Computed values

At the r2SCAN+rVV10 level, the (100) surface of rutile (P42/mnm) SnO2 (bare, lowest termination found) (remark: not checked against measurements) shows a surface energy of 1.68 J/m².

At the r2SCAN+rVV10 level, the (011) surface of monoclinic (P21/c) ZrO2 (with water at a chemical potential of -1.0 eV from a free molecule's energy at 0 K, lowest termination found) (remark: this method missed its lab check) shows a surface energy of 1.08 J/m².

At the r2SCAN+rVV10 level, the (001) surface of antipolar orthorhombic (Pbca) Hf0.5Zr0.5O2 (long axis a, with water at a chemical potential of -1.5 eV from a free molecule's energy at 0 K, lowest termination found) (remark: this method missed its lab check) shows a surface energy of 1.55 J/m².

According to r2SCAN+rVV10, the (001) surface of non-polar orthorhombic (Pbcn) HfO2 (with water at a chemical potential of -1.5 eV from a free molecule's energy at 0 K, lowest termination found) (remark: this method missed its lab check) has a surface energy of 1.51 J/m².

According to r2SCAN+rVV10, the (100) surface of θ (C2/m) Al2O3 (bare, lowest termination found) (remark: not checked against measurements) has a surface energy of 1.00 J/m².

According to r2SCAN+rVV10, the (100) surface of rock salt (Fm-3m) MgO (with water at a chemical potential of -1.0 eV from a free molecule's energy at 0 K, lowest termination found) (remark: this method missed its lab check) has a surface energy of 1.27 J/m².

At the r2SCAN+rVV10 level, the (101) surface of rutile (P42/mnm) TiO2 (bare, lowest termination found) (remark: not checked against measurements) shows a surface energy of 1.47 J/m².